{"compound": "monoclinic Na2Pb2S3", "space_group": "C2/m", "method": "GAM", "formation energy from the elements [eV/atom]": -0.64}
{"compound": "RbLiMoO4", "space_group": "P63", "method": "r²SCAN", "formation energy from the elements [eV/atom]": -2.31}
{"compound": "Cd4ZrTiO8", "space_group": "P2221", "method": "MACE-MPA-0 (machine-learned potential)", "formation energy from the elements [eV/atom]": -2.10}
{"compound": "tetragonal ordered PdIn0.5Al0.5", "space_group": "P4/mmm", "method": "PET-OMat-S (machine-learned potential)", "formation energy from the elements [eV/atom]": -0.70}
{"compound": "Ba4Ru4As3P", "space_group": "I4mm", "method": "r²SCAN", "formation energy from the elements [eV/atom]": -0.83}
{"compound": "orthorhombic Ta3Ir5", "space_group": "Pbam", "method": "SevenNet-0 (machine-learned potential)", "formation energy from the elements [eV/atom]": -0.67}
{"compound": "tetragonal Sc3Cu2Al", "space_group": "P4/mmm", "method": "HSE", "remark": "doubtful: it includes the strain energy of another functional's geometry", "formation energy from the elements [eV/atom]": -0.37}
{"compound": "tetragonal PrAgSb2", "space_group": "P4/nmm", "method": "r²SCAN", "remark": "doubtful: it includes the strain energy of another functional's geometry", "formation energy from the elements [eV/atom]": -0.83}